Computed values

| Compound | Space group | System | Theory | Remark | Result |
|---|---|---|---|---|---|
| ferroelectric LiTaO3 | R3c | interstitial Mo | r2SCAN with HSE06 band edges | a lower state may be missing; less sure for a partly filled d or f shell; the host's gap is unsure; the guest may have taken a host atom's site | transition level below conduction band (+2/0) 1.13 eV |
| oxygen vacancy in amorphous Ga–Zn–O (Ga:Zn = 1:5) | - | mean over 4 sampled sites, local environment of O: 2 Ga + 1 Zn | DFT-HSE06 | a learned potential made the glass; not checked against measurements; the RPA puts such levels lower in energy | transition level below conduction band (+2/0) 0.31 eV |
| GeSi₃ | P-4m2 | gold in an interstitial position (Auᵢ), alloy with ordered site occupancies | DD-RSH-CAM | a lower state may be missing; spin-orbit coupling matters here, and is left out; less sure for a partly filled d or f shell; a charge may not be stable; this method missed its lab check | transition level below conduction band (+1/0) 0.19 eV; transition level below conduction band (0/-1) 0.06 eV |
| interstitial H in amorphous In-Ga-Sn oxide (In:Ga:Sn = 1:1:1) | - | mean over sites | DFT-HSE06 | a learned potential made the glass; not checked against measurements; the RPA puts such levels lower in energy | transition level below conduction band (+1/-1, counting only the hydride at -1) -1.22 eV |
| As₂Se₃ | C2/m | gold-on-arsenic substitution (Au_{As}), Wyckoff position 4i, 3-fold coordinated by Se, average bond length 2.47 Å | DFT-HSE06 | a lower state may be missing; spin-orbit coupling matters here, and is left out; less sure for a partly filled d or f shell; a charge may not be stable; this method missed its lab check | transition level below conduction band (+2/+1) 0.86 eV; transition level below conduction band (+1/0) 0.71 eV |
| interstitial O₂ in amorphous Ga-Zn-O (Ga:Zn = 5:1) | - | adjacent to a void, where the charge 0 state is a triplet O₂ molecule with no metal bound to either O | HISS | a learned potential made the glass; not checked against measurements, and a related check on crystals missed; one site in one model | transition level below conduction band (0/-2) 1.62 eV; transition level below conduction band (0/-1) 1.95 eV; transition level below conduction band (-1/-2) 1.29 eV |
| O interstitial in low-density amorphous InGaZnO₄ (5.53 g/cm³) | - | site hosting a peroxide anion at net defect charge 0, cation–O distances 1.94 Å (Ga) and 2.19 Å (In) for one atom, 2.02 Å (Ga) and 2.14 Å (In) for the other | HISS | a learned potential made the glass; not checked against measurements, and a related check on crystals missed; a single hole may be bound too weakly; one site in one model | transition level below conduction band (0/-1) 0.96 eV; transition level below conduction band (-1/-2) 2.26 eV; transition level above valence band (0/-1) 2.34 eV; transition level above valence band (-1/-2) 1.04 eV |
| interstitial H in amorphous In-W oxide (In:W = 14:1) | - | mean over samples | DD-PBE0 | a learned potential made the glass; not checked against measurements; single trapped electrons weren't searched, and may be lower in hybrids; some of its traps are shallow in r2SCAN, and may ionise in a larger cell | transition level below conduction band (+1/-1, between each charge's most stable site) -0.58 eV |
| oxygen vacancy in amorphous In–Ga–Zn–O (In:Ga:Zn = 1:1:2) | - | N = 162 atoms, sample 4 | HSE06 (relaxed in HSE06) | a learned potential made the glass; not checked against measurements; the RPA puts such levels lower in energy | transition level below conduction band (+2/0, between each charge's most stable site) 0.07 eV |
| H_i defect in amorphous In-Hf-Zn oxide, cation ratio In:Hf:Zn = 3:1:2 | - | average over sites | HSE06 (relaxed in HSE06) | a learned potential made the glass; not checked against measurements; the RPA puts such levels lower in energy; some of its traps are shallow in r2SCAN, and may ionise in a larger cell | transition level below conduction band (+1/-1) -0.39 eV; transition level below conduction band (+1/-1, after any downhill hop at each charge) -0.40 eV |